DFT results

Crystal  Space group  Theory  Result
Ca3Cr2H12  P-3m1  r2SCAN meta-GGA  average Ca Bader charge 1.55 e; average Cr Bader charge 1.16 e; average H Bader charge -0.58 e
Mn3Fe2Cr(PO4)6  P1  r²SCAN+U  number of 3p electrons per phosphorus atom in filled states 1.0; barycentre of the filled part of the P 3p band referenced to the valence band edge E_v -6.24 eV; number of 2p electrons per oxygen atom in filled states 5.1; barycentre of the filled part of the O 2p band referenced to the valence band edge E_v -4.09 eV
MnAs2S4  C2/m  r²SCAN+rVV10 shifted to the HSE06 gap  static index of refraction (electronic only) 3.07; optical permittivity ε_opt 9.44; n at 589 nm 3.49; birefringence Δn at long wavelengths 0.445; Δn(589 nm) 0.399; photon energy at which the direct absorption coefficient reaches 1 μm⁻¹ 1.82 eV
Pt2Bi3Sb  P2_1  r²SCAN+rVV10  Pt–Sb nearest-neighbor distance 2.68 Å; Pt–Bi nearest-neighbor distance 2.76 Å